Simulation summary

Compound & Symmetry & System & Functional & Result \\
\hline
Zr3PdNi3As4 & Pm & neutral As vacancy (next to 2 Ni, 2 Pd and 3 Zr), 33-atom cell & r2SCAN+rVV10 & DOS within ~0.4 eV of EF 0.444 states/eV per atom \\
MnRh4AuGa2 & P4/mmm & neutral Au vacancy, 32-atom cell & r²SCAN & DOS within ~0.4 eV of EF 0.778 states/eV per atom; spin polarisation in the vicinity of the Fermi level 25.72 %; net magnetic moment of the simulation cell (spin only) 13.1 μB; maximum spin magnetic moment on a single atom 3.473 μB \\
ScPt3Al2 & P63/mmc & neutral Sc on the Al site, 48-atom cell & r²SCAN & DOS within ~0.4 eV of EF 0.268 states/eV per atom \\
Sc10C2NCl15 & P1 & - & MS-B86bl & DOS within ~0.4 eV of EF 0.347 states/eV per atom \\
V5Se4 & I4/m & Ag-for-vanadium substitution (12-fold site), 1 in 15 & HSE & DOS within ~0.4 eV of EF 0.483 states/eV per atom \\
LaNi4B & P6/mmm & Ga-for-B substitution, 1 in 6 & r2SCAN+SOC & DOS within ~0.4 eV of EF 0.585 states/eV per atom \\
CuInTe2 & R3m & neutral native Cu interstitial, 28-atom cell & LDA & DOS within ~0.4 eV of EF 0.201 states/eV per atom \\
La8Bi3Te4Se & R-3m & - & optB86b-vdW & DOS within ~0.4 eV of EF 0.605 states/eV per atom \\
Ti2NbPd & P4/mmm & neutral Nb-on-Ti antisite, 32-atom cell & r2SCAN+SOC & DOS within ~0.4 eV of EF 0.913 states/eV per atom \\
La2Ir4InGa3 & P-4m2 & Ru-for-Ir substitution (site 1 of 3), 25% Ru & GGA-PBEsol & DOS within ~0.4 eV of EF 0.541 states/eV per atom \\
Nb2WAlC2 & P3m1 & - & r2SCAN+SOC & DOS within ~0.4 eV of EF 0.408 states/eV per atom \\
NbMoN2 & Pmma & - & r²SCAN & DOS within ~0.4 eV of EF 0.416 states/eV per atom \\
Y6AsSb5 & C2/m & neutral Y-on-Sb antisite (site 2 of 3), 36-atom cell & GGA-PBEsol & DOS within ~0.4 eV of EF 0.339 states/eV per atom \\
Ta2N & P-31m & Cl-for-N substitution (site 2 of 2), 1 in 9 & GGA-PBEsol & DOS within ~0.4 eV of EF 0.463 states/eV per atom \\
Ta2Si & I4/mcm & - & SOGGA11 & DOS within ~0.4 eV of EF 0.601 states/eV per atom \\
YSc2ZrSb2 & I4mm & - & WC & DOS within ~0.4 eV of EF 1.087 states/eV per atom \\
Zr6NO & R-3 & As-for-N substitution, 1 in 4 & HSEsol & DOS within ~0.4 eV of EF 0.404 states/eV per atom \\
Ti3FeAl3Si2 & P31m & neutral Fe on the Ti site, 27-atom cell & GGA-PBEsol & DOS within ~0.4 eV of EF 0.667 states/eV per atom; spin polarisation in the vicinity of the Fermi level -10.81 %; maximum spin magnetic moment on a single atom 1.845 μB \\
Ba2Sr3In5Sn & P-6m2 & neutral In-on-Sr antisite (5-fold site), 33-atom cell & r2SCAN+SOC & DOS within ~0.4 eV of EF 0.432 states/eV per atom \\
Ca6Zn5Ga & Cmmm & - & r²SCAN & DOS within ~0.4 eV of EF 0.569 states/eV per atom \\
5H-CaAlSi & - & - & LDA & DOS within ~0.4 eV of EF 0.352 states/eV per atom \\
Hf4Zr2CN5 & C2/m & - & LDA & DOS within ~0.4 eV of EF 0.285 states/eV per atom \\
Pt3Ge & I4/mcm & - & GGA-PBEsol & DOS within ~0.4 eV of EF 0.366 states/eV per atom \\
B2 CoSi & - & Zn-for-Si substitution, 1 in 16 & optB88-vdW & DOS within ~0.4 eV of EF 0.644 states/eV per atom; spin polarisation in the vicinity of the Fermi level -35.21 %; net magnetic moment of the simulation cell (spin only) 8.712 μB; maximum spin magnetic moment on a single atom 0.569 μB \\